Calculated properties

## Ti4Ni4GeSi3 (Pm)
DFT (LDA) results
density of states within about 0.4 eV of the Fermi energy: 0.504 states/eV per atom

## W3VS2Se6 (No. 6)
DFT (PBE) results
remark: doubtful
density of states within about 0.4 eV of the Fermi energy: 0.266 states/eV per atom

## CuFe5Se6 (P-3m1), -3% uniaxial strain along [11-20]
RPBE results
density of states within about 0.4 eV of the Fermi energy: 0.950 states/eV per atom
near-EF spin polarization: -30.90 %
maximum local spin moment: 2.142 Bohr magnetons

## ordered Ta0.5Nb0.5N (No. 8)
DFT (PBE) results
density of states within about 0.4 eV of the Fermi energy: 0.549 states/eV per atom

## Ir2B3C (No. 31)
r2SCAN+rVV10 results
density of states within about 0.4 eV of the Fermi energy: 0.322 states/eV per atom

## CsBa2 (P63/mmc), on the lattice of CsK2
DFT (LDA) results
density of states within about 0.4 eV of the Fermi energy: 1.548 states/eV per atom

## TaNb2W3C5 (Cm)
DFT (PBEsol) results
density of states within about 0.4 eV of the Fermi energy: 0.387 states/eV per atom

## HfTa5C6 (P-3m1), +2.4% uniaxial strain along [0001]
WC results
density of states within about 0.4 eV of the Fermi energy: 0.300 states/eV per atom

## W4Hf3Si5 (Cm), +1.5% biaxial strain in the (001) plane
DFT (PBE) results
density of states within about 0.4 eV of the Fermi energy: 0.515 states/eV per atom
strain energy per atom: 6.117 meV atom⁻¹
average in-plane stress (σxx + σyy)/2 (tensile > 0): 3.756 GPa

## Sc2Ge2Te5 (No. 156), ordered, space group P3m1, 14% unlike pairs
DFT (LDA) results
density of states within about 0.4 eV of the Fermi energy: 0.230 states/eV per atom

## Ca2IrO4 (No. 64)
DFT (r2SCAN) results
density of states within about 0.4 eV of the Fermi energy: 0.476 states/eV per atom

## SiC (carborundum) (No. 25), biaxial ε∥ = +1.5%, (100) plane
DFT (PBE) results
density of states within about 0.4 eV of the Fermi energy: 0.132 states/eV per atom

## NbSeTe (No. 156)
rVV10 results
remark: doubtful
density of states within about 0.4 eV of the Fermi energy: 0.800 states/eV per atom

## Pb3Hg3S2Se4 (No. 99)
DFT (PBE) results
remark: doubtful
density of states within about 0.4 eV of the Fermi energy: 0.210 states/eV per atom

## LiCo6B4 (No. 187)
WC results
remark: doubtful: the average over energy may be far from the value at the Fermi level itself, and can even change the other way
density of states within about 0.4 eV of the Fermi energy: 0.811 states/eV per atom

## LiCo6P4 (No. 187)
WC results
density of states within about 0.4 eV of the Fermi energy: 0.593 states/eV per atom